{"formula": "InGaZnO4 in a low-density amorphous state at 5.24 g/cm³", "case": "O atom (bonded to 3 In; 2.70 Å from the defect) at an O vacancy holding one H (charge +1; as H on metal; the missing O was bonded to 2 In and 1 Ga; nearest metals In at 2.0 Å, Ga at 2.0 Å, In at 2.1 Å, Ga at 3.0 Å and In at 3.5 Å)", "xc": "HSE06 on r2SCAN geometries", "remark": "such values missed their lab check; a learned potential made the glass", "¹⁷O quadrupolar coupling constant C_Q [MHz]": 6.20}